Relaxed structures from a DFT study of interstitial C at the threading edge (a-type) dislocation in AlN (P63mc)

They can include metastable forms and reference structures, such as a clean host or a free molecule. Learned potentials proposed many of the starting structures, and made any amorphous part.

The defect in the perfect supercell (Al336CN336, charge -2), relaxed in r2SCAN:
673
Lattice="17.088 -18.8346 0 20.1949 18.8346 0 0 0 9.9566" pbc="T T T"
C 17.015 -17.474 1.602
N 18.668 -14.217 1.845
N 35.634 -1.049 1.837
N 3.122 1.772 1.842
N 21.729 -14.353 1.889
N 15.528 -14.281 1.877
N 10.871 -11.658 1.885
N 23.304 -11.655 1.885
N 13.957 -11.623 1.881
N 17.085 -11.614 1.893
N 20.227 -11.603 1.877
N 9.32 -8.971 1.885
N 12.418 -8.953 1.886
N 24.857 -8.966 1.886
N 15.528 -8.946 1.888
N 18.646 -8.944 1.888
N 21.762 -8.943 1.885
N 7.771 -6.287 1.883
N 10.871 -6.273 1.885
N 13.978 -6.266 1.888
N 17.087 -6.264 1.888
N 20.198 -6.264 1.888
N 23.307 -6.267 1.886
N 26.407 -6.279 1.885
N 29.508 -6.29 1.882
N 6.225 -3.602 1.879
N 9.324 -3.589 1.883
N 12.427 -3.583 1.886
N 15.534 -3.58 1.888
N 18.642 -3.579 1.888
N 21.749 -3.58 1.888
N 24.854 -3.584 1.885
N 27.955 -3.592 1.882
N 31.054 -3.606 1.876
N 1.631 -1.011 1.862
N 4.686 -0.918 1.869
N 7.777 -0.901 1.878
N 10.877 -0.896 1.884
N 13.981 -0.894 1.887
N 17.088 -0.893 1.888
N 20.194 -0.893 1.888
N 23.3 -0.895 1.887
N 26.403 -0.898 1.883
N 29.5 -0.903 1.877
N 32.59 -0.92 1.866
N 6.223 1.791 1.872
N 9.324 1.793 1.881
N 12.428 1.793 1.885
N 15.534 1.794 1.887
N 18.641 1.793 1.887
N 21.747 1.793 1.887
N 24.852 1.792 1.885
N 27.954 1.791 1.881
N 31.046 1.789 1.873
N 34.124 1.781 1.865
N 7.761 4.483 1.883
N 10.871 4.481 1.885
N 13.979 4.48 1.886
N 17.087 4.48 1.886
N 20.194 4.48 1.886
N 23.302 4.48 1.886
N 26.409 4.48 1.885
N 29.517 4.481 1.883
N 32.628 4.487 1.885
N 9.319 7.173 1.885
N 12.424 7.167 1.885
N 15.532 7.166 1.885
N 18.64 7.166 1.884
N 21.748 7.166 1.884
N 24.856 7.166 1.885
N 27.963 7.168 1.885
N 13.974 9.85 1.883
N 10.871 9.86 1.885
N 17.084 9.85 1.881
N 20.194 9.851 1.881
N 23.303 9.851 1.882
N 26.413 9.852 1.883
N 15.52 12.524 1.877
N 18.637 12.533 1.875
N 21.75 12.534 1.876
N 24.866 12.528 1.878
N 17.053 15.18 1.865
N 20.194 15.214 1.865
N 23.329 15.188 1.869
Al 35.66 0.776 2.426
Al 4.649 0.888 2.447
Al 20.196 17.06 2.417
Al 14.018 -15.265 2.458
Al 20.113 -15.277 2.456
Al 12.431 -12.56 2.474
Al 21.74 -12.563 2.47
Al 15.511 -12.505 2.471
Al 18.674 -12.478 2.468
Al 10.875 -9.868 2.475
Al 23.3 -9.866 2.474
Al 26.404 -9.87 2.474
Al 13.973 -9.846 2.477
Al 17.086 -9.839 2.482
Al 20.207 -9.834 2.477
Al 9.322 -7.178 2.474
Al 12.423 -7.167 2.477
Al 15.532 -7.162 2.478
Al 18.642 -7.16 2.478
Al 21.753 -7.161 2.477
Al 24.854 -7.175 2.475
Al 27.958 -7.181 2.473
Al 4.673 -4.511 2.467
Al 7.77 -4.49 2.471
Al 10.872 -4.481 2.475
Al 13.978 -4.478 2.477
Al 17.087 -4.476 2.478
Al 20.195 -4.476 2.478
Al 23.304 -4.478 2.477
Al 26.407 -4.486 2.474
Al 29.509 -4.493 2.47
Al 34.127 -1.863 2.457
Al 3.141 -1.847 2.462
Al 6.22 -1.801 2.466
Al 9.319 -1.794 2.472
Al 12.425 -1.791 2.475
Al 15.532 -1.789 2.477
Al 18.641 -1.789 2.478
Al 21.749 -1.79 2.477
Al 24.856 -1.792 2.475
Al 27.959 -1.797 2.471
Al 31.056 -1.805 2.464
Al 1.547 0.849 2.479
Al 7.76 0.895 2.467
Al 10.869 0.897 2.473
Al 13.977 0.898 2.476
Al 17.086 0.899 2.477
Al 20.195 0.899 2.477
Al 23.303 0.898 2.476
Al 26.409 0.896 2.473
Al 29.512 0.892 2.468
Al 32.606 0.884 2.456
Al 6.189 3.581 2.465
Al 9.308 3.584 2.471
Al 12.421 3.586 2.475
Al 15.531 3.587 2.476
Al 18.64 3.587 2.476
Al 21.75 3.587 2.476
Al 24.859 3.586 2.474
Al 27.969 3.584 2.472
Al 31.083 3.58 2.466
Al 7.759 6.273 2.473
Al 10.867 6.273 2.474
Al 13.977 6.274 2.475
Al 17.086 6.275 2.475
Al 20.195 6.275 2.474
Al 23.304 6.274 2.474
Al 26.413 6.273 2.474
Al 29.521 6.272 2.473
Al 12.422 8.96 2.474
Al 15.531 8.962 2.472
Al 18.641 8.964 2.471
Al 21.749 8.964 2.472
Al 24.858 8.962 2.473
Al 27.966 8.961 2.474
Al 13.972 11.644 2.471
Al 26.415 11.646 2.472
Al 17.085 11.651 2.467
Al 20.195 11.653 2.466
Al 23.303 11.651 2.468
Al 15.516 14.319 2.466
Al 18.639 14.343 2.454
Al 21.75 14.345 2.458
Al 17.119 -14.929 2.647
N 17.363 -16.623 2.803
N 35.669 0.84 4.343
N 4.694 0.886 4.347
N 20.194 17.007 4.327
N 13.985 -15.23 4.36
N 20.187 -15.236 4.361
N 12.422 -12.547 4.376
N 15.504 -12.482 4.37
N 18.673 -12.476 4.369
N 21.754 -12.544 4.372
N 10.872 -9.862 4.375
N 23.305 -9.858 4.375
N 26.407 -9.868 4.374
N 13.969 -9.832 4.376
N 17.088 -9.833 4.38
N 20.208 -9.825 4.375
N 9.323 -7.178 4.374
N 12.424 -7.161 4.376
N 15.533 -7.156 4.378
N 18.643 -7.154 4.378
N 21.753 -7.156 4.376
N 24.854 -7.172 4.375
N 27.957 -7.181 4.373
N 4.679 -4.516 4.367
N 7.775 -4.493 4.371
N 10.876 -4.481 4.374
N 13.981 -4.475 4.377
N 17.088 -4.472 4.378
N 20.195 -4.473 4.377
N 23.302 -4.476 4.376
N 26.404 -4.486 4.374
N 29.506 -4.495 4.37
N 3.148 -1.856 4.359
N 6.229 -1.807 4.366
N 9.327 -1.796 4.371
N 12.429 -1.79 4.375
N 15.535 -1.788 4.377
N 18.641 -1.787 4.377
N 21.747 -1.788 4.377
N 24.852 -1.792 4.375
N 27.954 -1.799 4.371
N 31.054 -1.807 4.364
N 34.144 -1.837 4.354
N 1.663 0.78 4.431
N 7.779 0.893 4.367
N 10.878 0.897 4.373
N 13.982 0.899 4.376
N 17.087 0.899 4.377
N 20.194 0.899 4.377
N 23.3 0.898 4.376
N 26.404 0.895 4.373
N 29.505 0.892 4.368
N 32.597 0.886 4.354
N 6.217 3.587 4.366
N 9.321 3.587 4.372
N 12.426 3.587 4.375
N 15.533 3.586 4.376
N 18.64 3.586 4.376
N 21.748 3.586 4.376
N 24.855 3.585 4.374
N 27.961 3.584 4.372
N 31.066 3.585 4.368
N 7.768 6.279 4.373
N 10.872 6.275 4.374
N 13.978 6.274 4.375
N 17.086 6.273 4.374
N 20.194 6.272 4.374
N 23.302 6.272 4.374
N 26.409 6.273 4.374
N 29.514 6.275 4.373
N 12.423 8.961 4.373
N 15.53 8.959 4.372
N 18.639 8.958 4.372
N 21.748 8.958 4.372
N 24.857 8.959 4.373
N 27.965 8.961 4.374
N 13.971 11.644 4.371
N 17.082 11.644 4.367
N 20.193 11.643 4.366
N 23.305 11.643 4.369
N 26.417 11.643 4.372
N 15.517 14.324 4.365
N 18.633 14.327 4.357
N 21.753 14.326 4.361
Al 17.126 -16.97 4.647
N 17.086 -14.968 4.569
Al 21.738 -14.355 4.948
Al 1.572 -0.962 4.938
Al 4.656 -0.904 4.944
Al 32.624 -0.904 4.944
Al 35.729 -0.923 4.914
Al 3.12 1.778 4.934
Al 34.181 1.788 4.922
Al 20.192 15.239 4.935
Al 15.489 -14.269 5.018
Al 18.689 -14.267 5.015
Al 10.874 -11.661 4.965
Al 23.3 -11.659 4.963
Al 13.964 -11.627 4.97
Al 17.088 -11.645 4.962
Al 20.214 -11.623 4.967
Al 9.321 -8.971 4.964
Al 12.42 -8.956 4.967
Al 15.531 -8.956 4.967
Al 18.644 -8.954 4.967
Al 21.757 -8.952 4.967
Al 24.855 -8.969 4.964
Al 7.767 -6.283 4.962
Al 10.87 -6.273 4.965
Al 13.978 -6.27 4.967
Al 17.087 -6.269 4.967
Al 20.197 -6.269 4.967
Al 23.306 -6.27 4.966
Al 26.408 -6.279 4.964
Al 29.513 -6.284 4.961
Al 6.214 -3.594 4.957
Al 9.318 -3.587 4.962
Al 12.424 -3.584 4.965
Al 15.532 -3.582 4.967
Al 18.641 -3.582 4.967
Al 21.75 -3.582 4.966
Al 24.857 -3.585 4.965
Al 27.962 -3.59 4.961
Al 31.067 -3.595 4.955
Al 7.764 -0.899 4.957
Al 10.87 -0.896 4.963
Al 13.978 -0.895 4.966
Al 17.086 -0.894 4.967
Al 20.195 -0.894 4.967
Al 23.303 -0.895 4.965
Al 26.41 -0.897 4.963
Al 29.517 -0.901 4.957
Al 6.213 1.789 4.952
Al 9.317 1.792 4.96
Al 12.424 1.793 4.964
Al 15.532 1.794 4.966
Al 18.641 1.794 4.966
Al 21.749 1.794 4.966
Al 24.857 1.793 4.964
Al 27.965 1.791 4.961
Al 31.072 1.787 4.956
Al 7.758 4.481 4.959
Al 10.867 4.481 4.963
Al 13.977 4.482 4.965
Al 17.086 4.482 4.965
Al 20.195 4.482 4.965
Al 23.304 4.482 4.964
Al 26.413 4.48 4.963
Al 29.523 4.479 4.96
Al 32.629 4.479 4.955
Al 9.316 7.171 4.963
Al 12.423 7.17 4.964
Al 15.531 7.17 4.963
Al 18.64 7.171 4.963
Al 21.749 7.171 4.963
Al 24.858 7.169 4.963
Al 27.966 7.169 4.964
Al 10.871 9.861 4.963
Al 13.977 9.857 4.962
Al 17.086 9.859 4.96
Al 20.194 9.86 4.96
Al 23.303 9.858 4.961
Al 26.412 9.856 4.963
Al 15.529 12.543 4.958
Al 18.64 12.548 4.953
Al 21.748 12.547 4.954
Al 24.86 12.54 4.96
Al 17.081 15.226 4.95
Al 23.313 15.217 4.955
N 17.091 -17.027 6.725
N 1.556 -0.961 6.825
N 4.665 -0.905 6.846
N 32.615 -0.905 6.843
N 35.728 -0.942 6.803
N 3.147 1.814 6.822
N 34.152 1.806 6.814
N 17.079 15.221 6.847
N 20.192 15.22 6.841
N 15.485 -14.307 6.896
N 18.695 -14.302 6.892
N 21.762 -14.339 6.852
N 10.871 -11.657 6.864
N 23.307 -11.651 6.863
N 13.97 -11.636 6.87
N 17.086 -11.641 6.864
N 20.211 -11.629 6.866
N 9.32 -8.97 6.864
N 12.421 -8.957 6.866
N 15.531 -8.953 6.867
N 18.644 -8.951 6.866
N 21.757 -8.951 6.866
N 24.857 -8.965 6.864
N 7.769 -6.284 6.862
N 10.872 -6.274 6.864
N 13.979 -6.269 6.866
N 17.088 -6.266 6.867
N 20.197 -6.267 6.867
N 23.306 -6.269 6.865
N 26.408 -6.278 6.863
N 29.511 -6.286 6.86
N 6.218 -3.597 6.856
N 9.322 -3.588 6.862
N 12.427 -3.584 6.865
N 15.534 -3.581 6.866
N 18.641 -3.58 6.867
N 21.749 -3.581 6.866
N 24.855 -3.585 6.864
N 27.959 -3.591 6.86
N 31.062 -3.598 6.854
N 7.771 -0.9 6.857
N 10.875 -0.896 6.863
N 13.981 -0.894 6.865
N 17.088 -0.894 6.866
N 20.195 -0.894 6.866
N 23.301 -0.895 6.865
N 26.406 -0.898 6.862
N 29.51 -0.902 6.856
N 6.225 1.793 6.853
N 9.325 1.793 6.86
N 12.428 1.793 6.864
N 15.534 1.794 6.865
N 18.641 1.793 6.866
N 21.748 1.793 6.865
N 24.854 1.792 6.864
N 27.959 1.791 6.861
N 31.062 1.79 6.856
N 7.771 4.486 6.86
N 10.874 4.482 6.863
N 13.98 4.481 6.864
N 17.087 4.48 6.865
N 20.194 4.48 6.865
N 23.302 4.48 6.864
N 26.408 4.48 6.863
N 29.513 4.482 6.861
N 32.612 4.489 6.858
N 9.321 7.175 6.863
N 12.425 7.169 6.863
N 15.532 7.167 6.863
N 18.64 7.167 6.863
N 21.748 7.166 6.863
N 24.856 7.167 6.863
N 27.962 7.17 6.863
N 10.872 9.862 6.863
N 13.977 9.855 6.862
N 17.085 9.853 6.86
N 20.194 9.852 6.859
N 23.303 9.853 6.86
N 26.411 9.855 6.862
N 15.528 12.539 6.857
N 18.638 12.537 6.853
N 21.749 12.537 6.854
N 24.86 12.538 6.859
N 23.31 15.218 6.853
Al 17.094 -15.242 7.337
Al 1.553 0.886 7.296
Al 35.744 0.891 7.314
Al 4.662 -4.495 7.447
Al 7.765 -4.487 7.449
Al 29.516 -4.488 7.448
Al 3.102 -1.805 7.441
Al 6.206 -1.796 7.442
Al 9.315 -1.794 7.45
Al 27.965 -1.796 7.449
Al 31.075 -1.797 7.441
Al 34.182 -1.801 7.424
Al 4.653 0.894 7.438
Al 7.761 0.895 7.447
Al 29.522 0.893 7.447
Al 32.638 0.894 7.436
Al 6.207 3.585 7.446
Al 31.076 3.582 7.448
Al 13.978 11.652 7.449
Al 17.087 11.653 7.447
Al 20.194 11.654 7.445
Al 23.302 11.653 7.448
Al 15.533 14.341 7.442
Al 18.642 14.343 7.438
Al 21.747 14.344 7.439
Al 20.195 17.032 7.431
Al 13.979 -15.257 7.456
Al 20.205 -15.252 7.453
Al 12.431 -12.56 7.453
Al 21.747 -12.558 7.451
Al 15.53 -12.54 7.474
Al 18.649 -12.532 7.464
Al 10.875 -9.867 7.454
Al 13.977 -9.854 7.458
Al 17.088 -9.858 7.454
Al 23.301 -9.864 7.454
Al 26.405 -9.869 7.453
Al 20.2 -9.85 7.456
Al 9.32 -7.177 7.453
Al 12.424 -7.169 7.456
Al 15.533 -7.167 7.456
Al 18.641 -7.166 7.456
Al 21.751 -7.166 7.456
Al 24.855 -7.174 7.454
Al 27.96 -7.179 7.452
Al 10.871 -4.482 7.453
Al 13.978 -4.479 7.455
Al 17.087 -4.478 7.457
Al 20.195 -4.478 7.456
Al 23.304 -4.48 7.455
Al 26.409 -4.485 7.452
Al 12.424 -1.791 7.454
Al 15.532 -1.79 7.456
Al 18.641 -1.79 7.456
Al 21.749 -1.79 7.455
Al 24.858 -1.792 7.453
Al 10.869 0.897 7.452
Al 13.978 0.898 7.455
Al 17.086 0.899 7.455
Al 20.195 0.899 7.455
Al 23.304 0.898 7.454
Al 26.412 0.896 7.452
Al 9.314 3.585 7.451
Al 12.422 3.586 7.453
Al 15.532 3.587 7.454
Al 18.641 3.587 7.455
Al 21.75 3.587 7.454
Al 24.859 3.586 7.453
Al 27.968 3.584 7.451
Al 7.762 6.275 7.451
Al 10.869 6.274 7.453
Al 13.977 6.275 7.453
Al 17.086 6.275 7.453
Al 20.195 6.275 7.453
Al 23.304 6.275 7.453
Al 26.412 6.273 7.452
Al 29.521 6.273 7.452
Al 12.423 8.963 7.452
Al 15.532 8.964 7.451
Al 18.641 8.964 7.45
Al 21.749 8.964 7.45
Al 24.857 8.963 7.452
Al 27.965 8.963 7.453
Al 26.411 11.652 7.451
N 35.687 0.844 9.185
N 1.605 0.86 9.169
N 17.1 -15.225 9.252
N 20.196 -15.247 9.348
N 4.67 -4.503 9.343
N 7.773 -4.492 9.349
N 29.507 -4.494 9.347
N 3.119 -1.815 9.332
N 6.223 -1.805 9.341
N 9.324 -1.796 9.349
N 27.956 -1.798 9.348
N 31.058 -1.806 9.339
N 34.156 -1.823 9.316
N 4.672 0.887 9.333
N 7.772 0.894 9.346
N 29.511 0.892 9.346
N 32.62 0.888 9.335
N 6.211 3.589 9.347
N 31.072 3.585 9.348
N 18.64 8.96 9.35
N 21.748 8.96 9.35
N 13.973 11.646 9.348
N 17.084 11.646 9.346
N 20.194 11.646 9.345
N 23.304 11.647 9.347
N 26.414 11.648 9.349
N 15.521 14.329 9.339
N 18.638 14.334 9.337
N 21.75 14.334 9.338
N 20.195 17.028 9.33
N 13.987 -15.255 9.355
N 12.428 -12.558 9.352
N 21.749 -12.553 9.352
N 15.536 -12.536 9.366
N 18.645 -12.516 9.351
N 10.875 -9.866 9.354
N 13.978 -9.851 9.355
N 23.302 -9.861 9.354
N 26.406 -9.868 9.352
N 17.087 -9.842 9.354
N 20.2 -9.841 9.353
N 9.323 -7.179 9.352
N 12.427 -7.167 9.354
N 15.533 -7.161 9.355
N 18.642 -7.158 9.355
N 21.751 -7.161 9.354
N 24.854 -7.173 9.354
N 27.957 -7.181 9.351
N 10.876 -4.482 9.353
N 13.981 -4.476 9.355
N 17.088 -4.474 9.356
N 20.195 -4.474 9.355
N 23.302 -4.478 9.354
N 26.405 -4.486 9.352
N 12.428 -1.791 9.353
N 15.534 -1.788 9.355
N 18.641 -1.788 9.356
N 21.747 -1.789 9.355
N 24.853 -1.792 9.353
N 10.875 0.897 9.351
N 13.981 0.899 9.354
N 17.087 0.899 9.355
N 20.194 0.899 9.355
N 23.301 0.898 9.354
N 26.406 0.895 9.351
N 9.319 3.587 9.351
N 12.426 3.587 9.353
N 15.533 3.586 9.354
N 18.64 3.586 9.354
N 21.748 3.586 9.354
N 24.855 3.585 9.353
N 27.963 3.585 9.351
N 7.766 6.278 9.351
N 10.871 6.275 9.352
N 13.978 6.274 9.353
N 17.086 6.273 9.353
N 20.194 6.273 9.352
N 23.302 6.273 9.352
N 26.41 6.273 9.352
N 29.517 6.274 9.352
N 12.423 8.961 9.351
N 15.531 8.96 9.351
N 24.857 8.96 9.351
N 27.965 8.962 9.352
Al 17.094 -17.085 9.756
Al 15.57 -14.373 9.926
Al 21.73 -14.36 9.949
Al 18.623 -14.346 9.911
Al 10.881 -11.666 9.942
Al 13.982 -11.656 9.942
Al 23.295 -11.663 9.942
Al 17.089 -11.647 9.948
Al 20.198 -11.647 9.939
Al 9.323 -8.973 9.942
Al 12.426 -8.965 9.944
Al 15.533 -8.96 9.945
Al 18.642 -8.959 9.944
Al 21.751 -8.959 9.943
Al 24.853 -8.97 9.943
Al 7.767 -6.282 9.94
Al 10.872 -6.276 9.943
Al 13.978 -6.272 9.944
Al 17.087 -6.271 9.945
Al 20.196 -6.271 9.945
Al 23.304 -6.273 9.944
Al 26.408 -6.28 9.942
Al 29.513 -6.284 9.938
Al 6.211 -3.592 9.935
Al 9.317 -3.587 9.94
Al 12.424 -3.584 9.943
Al 15.532 -3.583 9.945
Al 18.641 -3.582 9.945
Al 21.749 -3.583 9.944
Al 24.857 -3.585 9.942
Al 27.962 -3.59 9.938
Al 31.069 -3.594 9.932
Al 1.55 -0.867 9.929
Al 4.652 -0.904 9.926
Al 7.761 -0.899 9.935
Al 10.869 -0.896 9.941
Al 13.978 -0.895 9.944
Al 17.086 -0.894 9.945
Al 20.195 -0.894 9.945
Al 23.303 -0.895 9.943
Al 26.411 -0.897 9.94
Al 29.519 -0.901 9.934
Al 32.629 -0.905 9.92
Al 35.725 -0.896 9.907
Al 3.07 1.768 9.902
Al 6.201 1.789 9.931
Al 9.313 1.792 9.939
Al 12.422 1.793 9.942
Al 15.532 1.794 9.944
Al 18.641 1.794 9.944
Al 21.749 1.794 9.944
Al 24.858 1.793 9.942
Al 27.968 1.79 9.939
Al 31.083 1.786 9.931
Al 34.225 1.767 9.919
Al 7.754 4.48 9.94
Al 10.866 4.481 9.942
Al 13.976 4.482 9.943
Al 17.086 4.483 9.943
Al 20.195 4.483 9.943
Al 23.305 4.482 9.943
Al 26.415 4.48 9.942
Al 29.527 4.478 9.94
Al 32.641 4.472 9.944
Al 9.314 7.171 9.942
Al 12.422 7.17 9.942
Al 15.531 7.171 9.942
Al 18.641 7.172 9.941
Al 21.749 7.171 9.941
Al 24.858 7.17 9.941
Al 27.968 7.169 9.942
Al 10.87 9.861 9.941
Al 13.977 9.858 9.94
Al 17.087 9.86 9.939
Al 20.195 9.862 9.938
Al 23.303 9.861 9.939
Al 26.412 9.858 9.94
Al 15.53 12.546 9.934
Al 24.857 12.548 9.936
Al 18.641 12.553 9.933
Al 21.748 12.554 9.934
Al 17.084 15.237 9.924
Al 23.302 15.242 9.93
Al 20.196 15.25 9.93
